h-boron nitride in No. 194, B(N), at the measured lattice, charge +1, spin 1/2, about C1 symmetry, nucleus: B with 2 N at 1.44 to 1.45 Å and 1 B at 1.69 Å, 1.69 Å from the atom with the most spin / r²SCAN on HSE06 geometries (remark: the state is in doubt; in a test radical the isotropic part was over 25% off the all-electron value) / a_iso(¹¹B) -9.57 MHz / dipolar hyperfine coupling T of ¹¹B (A∥ = a_iso + 2T) 2.54 MHz